DFT results

compound, system, functional, remark, net Si loading per cycle at T = 400 °C [atoms/nm²], net Ti loading per cycle at T = 400 °C [atoms/nm²]
"thermal ALD of TiSi2 on Si-terminated C54-TiSi2(111) from Ti(N(CH3)2)3Cp, then SiH3N(CH3)2", "doses: 10 Pa for 2 s then 100 Pa for 10 s, with 5 s purges", a mean-field microkinetic model on rev-vdW-DF2 (worse than guessing on published processes), "this model missed its lab check; the model has no sink for the precursor's carbon, so any that stays limits growth; saturation is unsure, as dense layers rebuild the surface; no growth of TiSi2, with solid SiC favoured; that may be false, as this functional puts deposition too far uphill; not yet steady", 0.00, 0.00